{"compound": "Rh at the Cu Σ3 (111)[1-10] symmetric tilt GB (fcc)", "system": "most favorable segregation site, 1 solute per 0.66 nm²", "method": "DFT (r2SCAN)", "distance from the Rh solute to the nearest Cu atom [angstrom]": 2.55, "net Bader charge of the Rh solute [e]": -0.42, "Rh solute Voronoi volume [Å3]": 11.8}